Simulation summary

one adsorbed Co atom on an Zr(0001) substrate by DFT-PBEsol (remark: functionals disagree on its spin) -> dTS(ad–Zr), shortest, lowest-barrier hop 2.34 Å, adatom height at the transition state of the easiest hop, relative to the clean surface's outermost atom 1.61 Å, adatom local spin magnetic moment, magnitude, by Hirshfeld analysis at the saddle of the minimum-barrier hop 0.00 Bohr magnetons